monoclinic NiPS(010) slab (No. 14), 8.2 Å film | SOGGA (remark: doubtful: it includes the strain energy of another functional's geometry) | γ_surf: 0.75 J/m²
orthorhombic In3Al2PAs4(100) slab (No. 44), 4.1 Å film | HSE06 | γ_surf: 0.53 J/m²